r2SCAN+D3(BJ) gives Au2Br3Cl in Pm (remark: without LO-TO splitting) a highest optical phonon frequency at Γ of 235 1/cm. DFT-HSE06 gives L12 NbRh3 (remark: without LO-TO splitting) a highest optical phonon frequency at Γ of 234 1/cm. PET-OMat-S (machine-learned potential) predicts that In2Ga2P3As in R3m, no. 160 (remark: without LO-TO splitting) has a highest optical phonon frequency at Γ of 346 1/cm. DFT-r2SCAN predicts that SnGe12Si3 in P3m1, no. 156 ((0001) in-plane biaxial strain of +3%, no out-of-plane cell relaxation) (remark: without LO-TO splitting) has a highest optical phonon frequency at Γ of 385 1/cm. MACE-MPA-0 (machine-learned potential) predicts that LuSbO4 in P2/c (remark: without LO-TO splitting) has a highest optical phonon frequency at Γ of 709 1/cm. PET-OMat-S (machine-learned potential) gives V2Co3Ni in Cmmm (at 2.5 GPa) (remark: without LO-TO splitting) a highest optical phonon frequency at Γ of 311 1/cm. PET-MAD-S 1.6 (machine-learned potential) predicts that ScZrN in P-6m2 (+1.5% biaxial strain in the (11-20) plane) (remark: without LO-TO splitting) has a highest optical phonon frequency at Γ of 541 1/cm. DFT-PBEsol predicts that Hg7S2Se3Te2 in R3m (remark: without LO-TO splitting) has a highest optical phonon frequency at Γ of 253 1/cm. DFT-HSE06 predicts that BaO3 in Aea2, no. 41 (at 2.5 GPa) (remark: without LO-TO splitting) has a highest optical phonon frequency at Γ of 977 1/cm. DFT-r2SCAN gives BaPb2F6 in Immm (remark: without LO-TO splitting) a highest optical phonon frequency at Γ of 315 1/cm. DFT-PBEsol predicts that D03 Fe3Ga (remark: without LO-TO splitting) has a highest optical phonon frequency at Γ of 286 1/cm. PET-OMat-S (machine-learned potential) gives ScInSe2 in P63/mmc (+2% biaxial strain in the (0001) plane) (remark: without LO-TO splitting) a highest optical phonon frequency at Γ of 265 1/cm.